Cs2ThCl4F2 (C2/m, monoclinic) by DFT-HSE06 => computed E_gap 6.49 eV
C28H24N2O2S (C2, monoclinic) by DFT-HSE06 => computed E_gap 4.60 eV